Relaxed structures from a DFT study of an As vacancy near the interface of Al2O3 on As-terminated In0.5Ga0.5As(001)

They can include metastable forms and reference structures, such as a clean host or a free molecule. Learned potentials proposed many of the starting structures, and made any amorphous part.

A periodic cell (Al58As55Ga24H4In24O81, charge +3), relaxed in r2SCAN:
246
Lattice="11.849 0 0 0 11.7451 0 -0.5169 -0.4714 31.2563" pbc="T T T"
As 0.913 0.703 0.222
As 4.135 4.692 0.214
As 7.961 2.057 0.263
As 8.111 7.72 0.258
As 10.628 4.811 0.402
H 5.24 5.714 0.433
As 0.652 6.47 0.483
As 3.461 9.323 0.636
As 9.591 9.681 0.633
In 11.788 2.729 1.533
In 5.8 8.708 1.512
Ga 2.641 11.439 1.581
Ga 8.511 -0.018 1.721
In 5.714 2.913 1.651
In 11.687 8.585 1.847
Ga 2.606 5.69 1.878
Ga 8.999 5.921 1.854
As 4.103 1.271 2.99
As 10.073 1.36 3.092
As 7.375 4.388 3.091
As 4.174 7.172 3.146
As 7.248 10.147 3.195
As 1.404 4.083 3.273
As 1.384 10.1 3.284
As 10.131 7.278 3.503
Ga 8.671 2.802 4.525
Ga 2.832 2.678 4.616
In 5.713 5.708 4.633
Ga 2.796 8.596 4.62
In 5.652 11.634 4.602
In 11.566 11.583 4.618
In 11.722 5.629 4.72
Ga 8.644 8.741 4.737
As 1.41 1.25 6.087
As 7.318 1.33 6.055
As 4.158 4.178 6.095
As 10.015 4.216 6.097
As 1.447 7.161 6.146
As 7.276 7.205 6.136
As 4.121 10.095 6.098
As 10.03 10.162 6.187
In 11.634 2.733 7.501
Ga 2.799 5.648 7.502
Ga 8.701 5.749 7.52
Ga 2.727 11.5 7.532
Ga 8.658 -0.11 7.564
In 5.738 2.756 7.551
In 11.654 8.634 7.57
In 5.707 8.674 7.609
As 4.155 1.219 8.997
As 10.057 1.31 9.037
As 7.371 4.217 9.008
As 1.359 4.278 8.998
As 4.071 7.123 9.065
As 10.032 7.192 9.058
As 1.4 10.088 9.08
As 7.319 10.164 9.062
Ga 2.438 2.461 10.126
In 6.035 6.006 10.266
In 11.646 -0.157 10.502
Ga 8.758 2.808 10.487
In 11.568 5.67 10.518
Ga 2.77 8.629 10.538
Ga 8.709 8.725 10.518
In 5.74 11.579 10.576
As 1.367 1.393 11.995
As 7.382 1.384 11.953
As 10.049 4.201 12.037
As 1.323 7.155 11.955
As 4.174 10.046 11.97
As 10.07 10.177 12.021
As 7.347 7.27 12.07
Ga 2.798 -0.166 13.26
Ga 8.696 5.708 13.424
Ga 8.773 -0.018 13.48
In -0.218 8.68 13.497
In -0.221 2.811 13.601
In 5.746 8.712 13.601
Ga 2.279 6.018 13.85
In 6.139 2.607 13.865
As 4.085 1.324 14.732
As 1.405 10.281 14.77
As 4.033 7.163 14.946
As 9.952 7.185 14.882
As 7.392 10.333 14.899
As 7.384 4.492 15.142
As 10.104 1.357 15.155
As 1.276 4.257 15.206
Ga 8.754 8.828 16.324
Ga 2.831 8.942 16.259
In 5.615 -0.105 16.399
Ga 2.784 2.571 16.443
In -0.106 -0.216 16.6
Ga 8.735 2.943 16.583
In 5.49 5.76 16.639
In 11.445 5.85 16.566
As 0.754 8.027 17.491
As 6.563 8.025 17.501
As 2.119 0.579 17.719
As 4.58 3.559 17.713
H 8.396 0.33 17.78
As 4.642 9.653 17.818
As 7.314 1.394 17.852
As 10.626 9.505 17.921
As 9.987 4.514 18.287
H 1.098 7.771 18.943
Al 3.036 3.97 19.434
O 9.643 -0.218 19.734
O 1.429 4.685 19.742
O 6.871 5.936 19.803
O 0.022 1.981 19.929
Al -0.128 3.763 19.89
Al 6.92 7.886 19.917
Al 1.59 1.064 20.034
Al 8.618 5.741 19.993
O 6.956 9.666 20.164
O 4.582 0.345 20.31
Al 7.474 1.792 20.336
O 8.778 7.515 20.389
Al 10.434 1.077 20.506
O 9.167 2.37 20.519
O 2.787 2.46 20.467
O 3.835 5.185 20.541
Al 8.374 10.694 20.518
O 6.044 2.809 20.723
Al 5.695 10.862 20.727
Al 4.469 1.938 20.819
Al 5.475 5.788 20.877
O 7.188 0.184 21.03
Al 2.146 5.859 21.041
O 5.459 7.559 21.077
O 1.164 -0.113 21.234
O 2.651 7.535 21.404
O 11.167 3.887 21.603
O 8.739 4.985 21.607
O 0.399 6.41 21.59
Al 9.869 8.257 21.662
O -0.283 8.913 21.827
O 9.154 9.882 21.874
Al 9.352 3.355 22.024
Al 4.146 8.346 22.03
O 4.764 10.056 22.052
O 10.533 0.781 22.278
O 6.234 5.162 22.396
Al 1.098 7.875 22.388
Al 0.679 10.427 22.353
O 4.351 2.688 22.51
Al 6.143 3.366 22.47
O 1.999 4.796 22.512
O 7.774 2.562 22.586
Al 0.192 5.028 22.645
Al 2.725 3.29 22.939
Al 7.922 5.927 22.937
O 9.305 7.178 22.985
O 1.961 9.417 23.023
Al 9.748 10.845 23.232
Al 11.411 1.876 23.368
O 1.249 2.456 23.377
Al 4.802 10.992 23.617
O 5.893 0.776 23.717
O 10.086 3.029 23.685
O 4.116 7.728 23.725
O 11.434 10.747 23.804
O 8.487 0.044 23.998
Al 7.484 1.498 23.993
O 1.238 7.318 24.09
O 3.547 0.528 24.153
O 7.106 7.103 24.212
O 6.116 3.168 24.302
O -0.392 5.186 24.333
O 8.304 4.87 24.39
O 6.155 10.049 24.398
Al 4.654 1.939 24.475
O 9.079 9.465 24.526
Al 8.828 7.742 24.621
Al 2.594 8.583 24.57
O 3.254 3.324 24.692
Al 5.415 7.205 24.792
Al 9.957 4.328 24.92
O 3.782 9.974 24.867
O -0.065 1.404 25.049
Al 7.742 10.48 24.983
Al 6.687 4.622 25.134
Al 1.494 2.374 25.285
O 5.141 5.5 25.288
Al 0.821 6.114 25.337
Al -0.135 -0.301 25.404
Al 3.029 -0.301 25.699
O 7.911 1.673 25.794
Al 3.634 4.646 25.865
O 9.592 6.968 25.946
O 1.361 10.737 25.935
O 2.477 5.902 25.953
Al 5.345 9.86 26.016
O 2.465 1.296 26.319
O 4.966 1.958 26.282
O 0.973 3.677 26.292
O 5.354 8.101 26.328
O 2.243 8.434 26.327
O 10.306 0.011 26.482
O 9.864 3.466 26.454
Al 9.552 1.664 26.587
O 7.138 10.271 26.616
Al 6.582 2.31 26.786
O 6.824 4.076 26.773
O 0.304 6.704 26.937
O 4.427 11.109 26.903
Al 10.586 7.553 27.251
O 11.156 9.245 27.268
Al 1.146 9.549 27.346
O 3.543 3.852 27.481
Al 2.164 6.983 27.489
Al 3.519 2.033 27.564
Al 1.108 3.646 28.024
Al 10.638 10.816 27.999
Al 5.228 7.615 28.058
Al 9.704 3.699 28.304
O 3.855 6.52 28.253
Al 7.711 10.012 28.279
O 9.4 1.919 28.364
Al 6.769 4.833 28.367
O 6.607 6.57 28.432
O 8.421 8.453 28.37
O 0.481 11.125 28.375
O 6.924 2.015 28.452
O 1.873 2.127 28.654
O 11.357 4.104 28.712
O 1.703 5.287 28.721
O 1.784 8.439 28.669
Al 4.77 11.211 28.669
O 8.478 4.902 28.771
O 10.343 6.757 28.841
O 4.721 9.15 28.801
O 9.072 11.101 28.752
O 4.474 1.33 28.922
Al 3.634 4.891 28.995
O 6.567 11.165 29.036
Al 8.448 6.844 29.087
Al 8.028 0.795 29.215
O 2.992 11.032 29.21
O 5.443 4.091 29.251
Al -0.067 5.749 29.317
Al 1.566 0.447 29.356
Al 3.072 9.267 29.586
Al 5.688 2.347 29.712
H 9.485 9.413 30.459

A periodic cell (Al58As55Ga24H4In24O81, charge +2, net moment 1 μB), relaxed in r2SCAN:
246
Lattice="11.849 0 0 0 11.7451 0 -0.5169 -0.4714 31.2563" pbc="T T T"
As 0.942 0.712 0.245
As 7.945 2.043 0.24
As 4.121 4.645 0.195
As 8.157 7.683 0.278
As 10.64 4.799 0.397
H 5.209 5.688 0.405
As 0.654 6.469 0.456
As 9.601 9.673 0.644
As 4.004 9.905 0.649
In 11.796 2.74 1.569
Ga 8.528 -0.018 1.743
In 5.744 2.921 1.675
In 5.976 8.586 1.7
Ga 2.627 11.628 1.755
Ga 2.579 5.636 1.857
Ga 9.042 5.899 1.894
In 11.678 8.56 1.878
As 4.165 1.328 3.116
As 10.085 1.367 3.107
As 7.398 4.397 3.112
As 4.121 7.179 3.109
As 1.408 4.086 3.321
As 1.424 10.075 3.276
As 7.323 10.167 3.29
As 10.16 7.259 3.553
Ga 8.694 2.806 4.584
In 11.605 11.592 4.638
Ga 2.866 2.739 4.717
In 5.732 5.74 4.651
Ga 2.824 8.617 4.693
In 5.674 11.6 4.723
In 11.742 5.622 4.821
Ga 8.698 8.734 4.831
As 1.447 1.249 6.113
As 7.343 1.344 6.101
As 4.195 4.239 6.159
As 10.011 4.211 6.17
As 1.497 7.161 6.203
As 7.288 7.208 6.182
As 4.173 10.03 6.206
As 10.095 10.168 6.228
Ga 8.689 -0.115 7.611
In 11.657 2.72 7.555
In 5.812 2.819 7.632
Ga 2.872 5.714 7.648
Ga 8.653 5.725 7.635
In 11.697 8.631 7.644
Ga 2.764 11.496 7.587
In 5.721 8.55 7.795
As 4.194 1.238 9.008
As 1.373 4.289 9.026
As 10.09 1.293 9.07
As 10.046 7.189 9.086
As 1.459 10.071 9.127
As 7.337 10.163 9.089
As 7.315 4.298 9.16
As 4.215 6.96 9.307
Ga 2.471 2.474 10.158
Ga 8.729 2.785 10.484
In 11.661 11.55 10.543
In 5.793 -0.131 10.628
In 11.574 5.668 10.577
Ga 2.846 8.585 10.574
Ga 8.675 8.682 10.559
In 5.642 5.331 11.002
As 1.36 1.396 11.994
As 7.349 1.468 12.017
As 1.337 7.179 11.987
As 7.273 7.199 11.986
As 4.19 10.083 12.001
As 10.043 10.176 12.04
As 10.005 4.225 12.055
In 5.727 3.24 13.195
Ga 2.846 -0.079 13.304
Ga 8.653 5.797 13.446
Ga 8.752 0.046 13.477
In -0.195 8.728 13.528
In -0.212 2.864 13.578
In 5.805 8.694 13.563
Ga 2.348 6.029 13.847
As 4.19 1.504 14.599
As 1.451 10.329 14.792
As 9.978 7.218 14.898
As 7.424 10.334 14.873
As 7.29 4.472 15.021
As 4.057 7.218 14.979
As 10.128 1.386 15.129
As 1.304 4.284 15.197
In 5.626 -0.028 16.241
Ga 8.786 8.864 16.335
Ga 2.864 8.98 16.296
Ga 2.842 2.588 16.368
Ga 8.666 2.97 16.43
In -0.074 -0.171 16.601
In 5.554 5.773 16.609
In 11.467 5.871 16.567
As 0.781 8.052 17.507
As 6.58 8.066 17.499
H 8.396 0.36 17.695
As 2.154 0.654 17.732
As 7.308 1.419 17.748
As 4.571 3.578 17.746
As 4.705 9.764 17.8
As 10.664 9.543 17.937
As 9.96 4.515 18.248
H 1.12 7.792 18.96
Al 3 3.976 19.435
O 9.576 -0.22 19.718
O 1.393 4.683 19.742
O 6.857 5.928 19.803
O -0.005 1.966 19.931
Al -0.172 3.756 19.853
Al 6.899 7.87 19.904
Al 8.613 5.733 19.967
Al 1.582 1.074 20.054
Al 7.451 1.773 20.19
O 6.918 9.637 20.193
O 4.487 0.366 20.315
O 8.76 7.507 20.386
Al 10.394 1.063 20.476
O 9.127 2.353 20.501
Al 8.313 10.69 20.511
O 2.739 2.516 20.627
O 3.806 5.179 20.56
Al 5.607 10.845 20.623
O 6.071 2.815 20.697
Al 4.481 1.973 20.777
O 7.106 0.194 20.934
Al 5.459 5.769 20.869
Al 2.113 5.855 21.044
O 5.431 7.536 21.075
O 1.151 -0.121 21.238
O 2.615 7.531 21.414
O 11.137 3.87 21.578
O 8.726 4.972 21.59
O 0.369 6.403 21.606
Al 9.84 8.259 21.648
O -0.31 8.908 21.838
O 9.124 9.886 21.862
Al 9.326 3.336 22
Al 4.123 8.33 22.015
O 4.717 10.047 22.011
O 10.499 0.749 22.255
Al 0.662 10.415 22.347
O 6.228 5.147 22.395
Al 1.065 7.861 22.405
O 4.396 2.663 22.502
Al 6.165 3.347 22.453
O 1.968 4.769 22.501
O 7.781 2.561 22.621
Al 0.166 4.997 22.625
Al 2.699 3.211 22.754
Al 7.915 5.912 22.913
O 9.285 7.171 22.975
O 1.926 9.403 23.044
Al 9.741 10.861 23.2
Al 11.399 1.846 23.331
O 1.234 2.41 23.308
Al 4.786 10.977 23.575
O 5.884 0.747 23.73
O 10.087 3.003 23.661
O 4.092 7.718 23.719
O 11.419 10.751 23.8
O 8.47 0.027 23.99
Al 7.468 1.482 23.991
O 3.527 0.508 24.118
O 1.218 7.304 24.113
O 7.09 7.074 24.216
O 6.109 3.151 24.304
O 11.436 5.166 24.318
Al 4.63 1.936 24.423
O 8.303 4.86 24.376
O 6.13 10.01 24.364
O 9.064 9.447 24.519
O 3.214 3.295 24.617
Al 8.812 7.725 24.61
Al 2.572 8.565 24.577
Al 5.395 7.185 24.772
Al 9.945 4.293 24.888
O 3.761 9.96 24.857
Al 7.716 10.452 24.946
O -0.061 1.408 25.024
Al 6.676 4.621 25.103
Al 1.513 2.385 25.208
O 5.117 5.48 25.264
Al 0.815 6.06 25.33
Al -0.133 -0.292 25.389
Al 3.012 -0.307 25.67
O 7.901 1.654 25.79
Al 3.606 4.61 25.799
O 2.481 5.895 25.944
O 9.571 6.967 25.949
O 1.345 10.728 25.949
Al 5.32 9.843 25.983
O 0.979 3.687 26.237
O 2.445 1.292 26.281
O 4.94 1.949 26.253
O 5.333 8.083 26.313
O 9.856 3.447 26.434
O 2.236 8.428 26.355
O 10.314 0.009 26.476
Al 9.538 1.649 26.571
O 7.113 10.254 26.587
Al 6.558 2.308 26.747
O 6.815 4.073 26.748
O 0.3 6.672 26.937
O 4.408 11.095 26.885
Al 10.588 7.532 27.233
O 11.151 9.224 27.28
O 3.521 3.837 27.44
Al 1.136 9.54 27.36
Al 3.505 2.019 27.519
Al 2.159 6.954 27.48
Al 1.101 3.634 27.974
Al 5.221 7.591 28.035
Al 10.62 10.802 27.984
Al 9.692 3.687 28.277
Al 6.757 4.811 28.345
O 3.844 6.506 28.261
Al 7.684 10.007 28.252
O 9.381 1.909 28.351
O 6.897 2.006 28.42
O 6.597 6.548 28.423
O 8.378 8.449 28.388
O 0.456 11.108 28.399
O 1.849 2.112 28.619
Al 4.753 11.212 28.641
O 11.349 4.09 28.674
O 1.696 5.266 28.698
O 1.77 8.411 28.709
O 9.049 11.093 28.726
O 8.465 4.883 28.76
O 10.324 6.743 28.824
O 4.706 9.119 28.791
O 4.444 1.318 28.898
Al 3.625 4.86 28.963
O 6.542 11.16 29.01
Al 8.431 6.828 29.064
Al 8.008 0.793 29.185
O 5.422 4.075 29.224
O 2.969 11.009 29.184
Al 1.553 0.445 29.345
Al -0.079 5.731 29.285
Al 3.072 9.249 29.558
Al 5.667 2.329 29.689
H 9.49 9.395 30.466

A periodic cell (Al58As55Ga24H4In24O81, charge -3), relaxed in r2SCAN:
246
Lattice="11.849 0 0 0 11.7451 0 -0.5169 -0.4714 31.2563" pbc="T T T"
As 0.976 0.702 0.225
As 7.956 2.046 0.226
As 4.143 4.629 0.163
As 8.146 7.689 0.251
As 10.659 4.75 0.386
H 5.255 5.641 0.385
As 0.678 6.434 0.503
As 3.501 9.303 0.615
As 9.637 9.649 0.644
In 11.819 2.692 1.598
In 5.808 8.65 1.586
Ga 2.674 11.402 1.628
In 5.746 2.858 1.718
Ga 8.554 11.692 1.756
Ga 2.649 5.626 1.898
Ga 9.025 5.862 1.855
In 11.706 8.537 1.925
As 4.138 1.213 3.047
As 10.111 1.308 3.128
As 7.412 4.351 3.127
As 4.214 7.092 3.181
As 7.291 10.102 3.217
As 1.458 4.039 3.312
As 1.428 10.056 3.328
As 10.156 7.187 3.533
Ga 8.721 2.753 4.615
Ga 2.883 2.646 4.726
In 5.743 5.64 4.744
Ga 2.845 8.538 4.704
In 11.621 11.545 4.717
In 5.689 11.56 4.701
In 11.765 5.56 4.825
Ga 8.676 8.662 4.809
As 7.348 1.288 6.102
As 1.467 1.203 6.165
As 4.2 4.124 6.212
As 10.08 4.124 6.184
As 1.502 7.097 6.216
As 7.317 7.146 6.212
As 4.185 9.993 6.178
As 10.071 10.09 6.231
Ga 8.725 5.65 7.643
Ga 2.821 11.449 7.642
Ga 8.692 11.571 7.644
In -0.113 2.695 7.682
In 5.797 2.685 7.725
Ga 2.838 5.623 7.711
In 11.7 8.567 7.681
In 5.735 8.547 7.791
As 4.179 1.142 9.094
As 10.093 1.234 9.092
As 7.399 4.206 9.122
As 10.084 7.104 9.134
As 1.468 10.013 9.144
As 7.358 10.108 9.134
As 1.483 4.157 9.162
As 4.222 6.972 9.257
Ga 2.907 2.65 10.615
Ga 8.712 2.68 10.59
In -0.16 5.624 10.635
Ga 2.83 8.512 10.642
Ga 8.715 8.631 10.609
In 11.66 11.489 10.575
In 5.863 -0.132 10.712
In 5.768 5.395 10.851
As 1.324 1.31 11.977
As 7.304 7.179 12.021
As 4.179 10.061 12.039
As 10.05 4.18 12.082
As 1.45 7.05 12.127
As 10.079 10.094 12.072
As 7.222 1.576 12.174
In 4.326 3.717 12.604
Ga 2.787 -0.098 13.367
Ga 8.698 0.028 13.383
Ga 8.594 5.668 13.487
In -0.155 8.603 13.543
In -0.159 2.781 13.612
In 5.72 8.587 13.612
Ga 2.741 5.525 13.726
As 4.168 1.558 14.547
As 7.412 10.275 14.828
As 7.128 4.247 14.873
As 9.938 7.146 14.905
As 1.443 10.246 14.854
As 10.101 1.317 15.106
As 3.978 7.147 15.087
As 1.281 4.23 15.304
In 5.626 -0.025 16.134
Ga 8.611 2.957 16.292
Ga 8.769 8.83 16.321
Ga 2.786 2.484 16.382
Ga 2.855 8.923 16.385
In 5.671 5.724 16.528
In -0.11 -0.214 16.596
In 11.445 5.817 16.563
As 6.582 8.063 17.525
As 0.731 8.008 17.565
H 8.402 0.33 17.661
As 7.325 1.395 17.691
As 2.118 0.573 17.792
As 4.545 3.494 17.82
As 4.743 9.821 17.848
As 10.622 9.508 17.951
As 9.926 4.534 18.295
H 1.011 7.713 19.029
Al 2.961 4.027 19.409
O 9.575 -0.19 19.75
O 1.371 4.735 19.756
O 6.875 5.945 19.837
Al -0.203 3.805 19.851
Al 6.91 7.888 19.902
O -0.01 2.01 19.956
Al 8.635 5.75 19.975
Al 1.576 1.105 20.07
Al 7.472 1.786 20.097
O 6.924 9.642 20.232
O 4.461 0.459 20.344
O 8.757 7.527 20.422
Al 10.395 1.1 20.477
O 9.123 2.37 20.527
Al 8.291 10.72 20.51
Al 5.55 10.871 20.483
Al 4.516 2.117 20.585
O 3.795 5.224 20.555
O 2.69 2.584 20.688
O 6.161 2.877 20.669
O 7.076 0.226 20.866
Al 5.462 5.787 20.864
Al 2.109 5.898 21.034
O 5.43 7.551 21.08
O 1.128 -0.059 21.287
O 2.607 7.577 21.402
O 11.149 3.877 21.611
O 8.746 5.001 21.617
O 0.363 6.437 21.613
Al 9.829 8.304 21.651
O -0.317 8.947 21.839
O 9.118 9.934 21.878
Al 9.325 3.36 22.012
Al 4.13 8.371 21.98
O 4.697 10.089 21.957
O 10.496 0.789 22.27
O 4.436 2.733 22.432
Al 6.187 3.367 22.424
O 6.238 5.178 22.406
Al 1.061 7.901 22.386
Al 0.646 10.452 22.357
O 1.982 4.812 22.494
Al 2.709 3.216 22.602
Al 0.184 5.023 22.624
O 7.801 2.603 22.665
Al 7.925 5.949 22.908
O 9.294 7.212 22.989
O 1.916 9.446 23.033
Al 9.746 10.94 23.18
Al 11.423 1.909 23.303
O 1.253 2.469 23.271
Al 4.792 11.031 23.51
O 5.887 0.787 23.734
O 10.096 3.034 23.684
O 4.096 7.762 23.694
O 11.405 10.774 23.808
O 8.467 0.067 23.999
Al 7.463 1.525 24.009
O 3.527 0.561 24.077
O 1.232 7.341 24.085
O 7.092 7.111 24.215
O 6.11 3.187 24.296
O 11.442 5.208 24.313
O 6.129 10.046 24.321
Al 4.628 1.994 24.385
O 8.312 4.907 24.386
Al 2.584 8.61 24.542
O 9.063 9.475 24.533
O 3.232 3.327 24.583
Al 8.817 7.757 24.62
Al 5.392 7.219 24.75
O 3.768 10.015 24.812
Al 9.954 4.333 24.895
Al 7.711 10.475 24.919
O -0.008 1.444 24.979
Al 6.675 4.657 25.082
Al 1.557 2.436 25.157
O 5.117 5.517 25.248
Al 0.828 6.108 25.303
Al -0.117 -0.236 25.375
Al 3.026 -0.255 25.632
O 7.896 1.695 25.805
Al 3.604 4.638 25.772
O 2.49 5.934 25.919
Al 5.314 9.885 25.942
O 1.363 10.772 25.913
O 9.578 6.998 25.957
O 4.941 1.998 26.234
O 0.999 3.722 26.205
O 2.461 1.337 26.255
O 5.323 8.127 26.282
O 2.257 8.473 26.306
O 9.863 3.488 26.444
O 10.339 0.082 26.467
Al 9.528 1.7 26.587
O 7.107 10.275 26.558
O 6.819 4.12 26.732
Al 6.55 2.357 26.755
O 4.414 11.14 26.849
O 0.314 6.741 26.882
Al 10.605 7.571 27.236
O 11.161 9.273 27.256
Al 1.157 9.587 27.324
O 3.512 3.881 27.425
Al 3.51 2.058 27.507
Al 2.158 7.008 27.456
Al 1.124 3.682 27.945
Al 5.216 7.644 28.014
Al 10.64 10.851 27.97
O 3.848 6.55 28.227
Al 7.7 10.035 28.221
Al 9.705 3.725 28.306
Al 6.769 4.876 28.323
O 6.9 2.049 28.421
O 9.385 1.951 28.36
O 6.602 6.611 28.387
O 8.421 8.483 28.354
O 0.482 11.158 28.354
O 1.859 2.151 28.594
O 1.786 8.471 28.644
Al 4.758 11.237 28.614
O 11.373 4.121 28.656
O 8.477 4.939 28.737
O 1.695 5.322 28.675
O 9.056 11.132 28.687
O 10.367 6.774 28.828
O 4.716 9.18 28.753
O 4.463 1.359 28.872
Al 3.633 4.909 28.956
O 6.553 11.187 28.972
Al 8.458 6.88 29.091
Al 7.998 0.821 29.194
O 5.436 4.128 29.186
O 2.991 11.051 29.17
Al 1.57 0.477 29.344
Al -0.067 5.738 29.354
Al 3.079 9.288 29.577
Al 5.665 2.383 29.706
H 9.572 9.38 30.476

A periodic cell (Al58As55Ga24H4In24O81, charge -2, net moment 1 μB), relaxed in r2SCAN:
246
Lattice="11.849 0 0 0 11.7451 0 -0.5169 -0.4714 31.2563" pbc="T T T"
As 0.954 0.718 0.223
As 7.934 2.042 0.243
As 4.106 4.624 0.182
As 8.12 7.7 0.251
As 10.627 4.76 0.394
H 5.217 5.635 0.413
As 0.646 6.44 0.513
As 3.469 9.315 0.624
As 9.604 9.657 0.656
In 11.791 2.703 1.597
In 5.775 8.656 1.586
Ga 2.645 11.418 1.628
In 5.703 2.857 1.722
Ga 8.516 11.696 1.77
Ga 2.603 5.632 1.912
Ga 8.987 5.874 1.857
In 11.671 8.542 1.935
As 4.099 1.216 3.069
As 10.076 1.327 3.126
As 7.362 4.366 3.117
As 4.169 7.105 3.18
As 7.248 10.105 3.227
As 1.397 4.057 3.336
As 1.392 10.075 3.321
As 10.107 7.202 3.541
Ga 8.67 2.773 4.594
Ga 2.842 2.669 4.728
In 5.688 5.645 4.734
Ga 2.804 8.561 4.693
In 5.641 11.544 4.721
In 11.58 11.558 4.702
Ga 8.627 8.671 4.819
In 11.691 5.574 4.854
As 7.329 1.284 6.083
As 1.422 1.215 6.154
As 4.155 4.142 6.22
As 9.962 4.158 6.201
As 1.445 7.142 6.196
As 7.252 7.151 6.214
As 4.144 9.976 6.215
As 10.032 10.11 6.226
In 11.647 2.705 7.613
Ga 2.781 11.478 7.634
Ga 8.658 11.58 7.642
In 5.799 2.691 7.68
Ga 2.766 5.672 7.672
Ga 8.597 5.667 7.704
In 11.648 8.596 7.68
In 5.686 8.502 7.837
As 1.353 4.218 9.044
As 4.121 1.227 9.055
As 10.055 1.262 9.095
As 9.998 7.158 9.125
As 1.417 10.062 9.135
As 7.32 10.111 9.128
As 7.208 4.26 9.224
As 4.148 6.914 9.318
Ga 8.699 2.787 10.512
Ga 3.044 3.027 10.481
In -0.12 -0.109 10.599
In 5.742 -0.146 10.599
In 11.62 5.667 10.556
Ga 2.781 8.55 10.587
Ga 8.617 8.616 10.65
In 5.139 4.913 11.016
As 1.515 1.511 11.898
As 7.118 7.008 11.86
As 7.327 1.427 12.038
As 1.368 7.123 12.046
As 4.175 10.045 12.016
As 10.082 10.163 12.029
As 10.05 4.194 12.063
Ga 2.82 -0.06 13.266
In 5.786 3.211 13.35
Ga 8.618 5.779 13.357
Ga 8.768 0 13.463
In -0.107 2.798 13.546
Ga 2.751 5.634 13.531
In 5.802 8.564 13.52
In -0.16 8.689 13.518
As 4.192 1.452 14.653
As 1.474 10.313 14.802
As 7.42 10.26 14.833
As 9.968 7.178 14.854
As 4.007 7.181 14.976
As 10.16 1.37 15.104
As 7.369 4.489 15.088
As 1.383 4.261 15.17
In 5.659 -0.092 16.22
Ga 8.802 8.827 16.301
Ga 2.879 8.942 16.308
Ga 2.808 2.558 16.383
Ga 8.742 2.965 16.424
In 11.518 5.822 16.47
In -0.071 -0.194 16.585
In 5.551 5.785 16.577
As 0.764 8.021 17.492
As 6.598 8.055 17.526
H 8.433 0.339 17.697
As 7.351 1.402 17.708
As 2.145 0.627 17.775
As 4.576 3.544 17.78
As 10.656 9.513 17.922
As 4.743 9.762 17.867
As 9.995 4.559 18.266
H 1.072 7.714 18.947
Al 3.003 3.999 19.424
O 9.597 -0.205 19.751
O 1.406 4.709 19.756
O 6.894 5.927 19.829
Al -0.169 3.789 19.856
Al 6.93 7.873 19.906
O 0.004 1.997 19.961
Al 8.652 5.737 19.974
Al 1.589 1.095 20.07
Al 7.475 1.777 20.126
O 6.947 9.629 20.226
O 4.476 0.416 20.343
O 8.782 7.513 20.41
Al 10.407 1.087 20.487
O 9.135 2.365 20.521
Al 8.315 10.708 20.516
Al 5.58 10.844 20.519
O 3.823 5.2 20.564
Al 4.517 2.047 20.705
O 2.731 2.56 20.686
O 6.137 2.845 20.691
O 7.095 0.209 20.881
Al 5.484 5.773 20.868
Al 2.132 5.879 21.038
O 5.455 7.536 21.082
O 1.145 -0.08 21.274
O 2.632 7.559 21.4
O 11.159 3.882 21.6
O 8.756 4.99 21.613
O 0.385 6.424 21.602
Al 9.848 8.287 21.654
O -0.301 8.932 21.836
O 9.135 9.916 21.88
Al 9.342 3.35 22.015
Al 4.15 8.351 21.991
O 4.724 10.068 21.975
O 10.507 0.778 22.274
Al 6.2 3.358 22.447
O 6.252 5.162 22.405
Al 1.081 7.89 22.38
Al 0.66 10.44 22.358
O 4.44 2.705 22.475
O 1.994 4.801 22.501
Al 0.193 5.019 22.626
O 7.813 2.586 22.66
Al 2.719 3.218 22.669
Al 7.936 5.933 22.918
O 9.302 7.199 22.989
O 1.935 9.434 23.028
Al 9.752 10.907 23.2
Al 11.427 1.887 23.322
O 1.256 2.454 23.286
Al 4.805 11.011 23.533
O 5.9 0.774 23.739
O 10.11 3.029 23.682
O 4.11 7.745 23.701
O 11.42 10.762 23.811
O 8.48 0.057 24.005
Al 7.476 1.514 24.018
O 3.541 0.544 24.09
O 1.242 7.331 24.08
O 7.102 7.098 24.218
O 6.126 3.174 24.306
O -0.399 5.201 24.314
O 6.142 10.033 24.339
Al 4.642 1.974 24.411
O 8.321 4.889 24.391
Al 2.593 8.597 24.548
O 9.072 9.468 24.528
O 3.235 3.318 24.596
Al 8.824 7.748 24.621
Al 5.403 7.206 24.764
O 3.779 9.997 24.823
Al 9.966 4.322 24.905
Al 7.722 10.47 24.936
O -0.008 1.426 24.995
Al 6.688 4.644 25.104
Al 1.552 2.418 25.182
O 5.127 5.502 25.255
Al 0.831 6.11 25.306
Al -0.115 -0.256 25.389
Al 3.034 -0.272 25.646
O 7.9 1.681 25.815
Al 3.611 4.631 25.79
O 2.49 5.921 25.924
O 1.37 10.758 25.919
O 9.584 6.988 25.955
Al 5.326 9.87 25.96
O 4.948 1.988 26.247
O 0.995 3.705 26.221
O 2.47 1.322 26.264
O 5.332 8.112 26.295
O 2.258 8.458 26.31
O 10.337 0.064 26.476
O 9.866 3.475 26.452
Al 9.531 1.686 26.603
O 7.118 10.264 26.572
Al 6.557 2.341 26.773
O 6.822 4.105 26.75
O 0.313 6.733 26.885
O 4.424 11.127 26.859
Al 10.602 7.562 27.242
O 11.161 9.264 27.258
Al 1.158 9.573 27.331
O 3.518 3.871 27.437
Al 3.509 2.049 27.523
Al 2.156 6.995 27.466
Al 1.117 3.672 27.961
Al 5.214 7.632 28.03
Al 10.641 10.838 27.983
O 3.846 6.536 28.237
Al 7.705 10.023 28.237
Al 9.703 3.715 28.319
Al 6.765 4.863 28.343
O 9.385 1.94 28.372
O 6.902 2.037 28.439
O 6.6 6.598 28.4
O 8.427 8.47 28.355
O 0.484 11.146 28.358
O 1.86 2.142 28.602
O 1.785 8.458 28.648
Al 4.759 11.225 28.627
O 11.369 4.11 28.674
O 8.475 4.928 28.749
O 1.69 5.313 28.684
O 9.059 11.122 28.703
O 10.365 6.763 28.831
O 4.712 9.169 28.765
O 4.464 1.347 28.883
Al 3.629 4.898 28.972
O 6.555 11.174 28.986
Al 8.456 6.869 29.098
Al 7.999 0.808 29.213
O 5.431 4.116 29.209
O 2.989 11.044 29.174
Al 1.567 0.469 29.35
Al -0.072 5.731 29.364
Al 3.072 9.28 29.585
Al 5.663 2.369 29.719
H 9.538 9.397 30.49
